Calculated properties

Crystal; Case; Theory; Remark; Intrinsic activation barrier (referenced to the adsorbed reactants) [eV]; Transition-state energy relative to the separated reactants [eV]; Reverse activation barrier with respect to the adsorbed final state [eV]
Ge(111) with a single hydrogen atom chemisorbed on each first-layer germanium atom; etch step (*Ge)SiH2(OH) + HF(g) → *GeH + SiH2F(OH)(g) (HF breaking the last Si-Ge back bond), supercell cross-section 1.25 nm²; r2SCAN+rVV10; this method missed its lab check on barriers; 1.48; 1.06; 2.36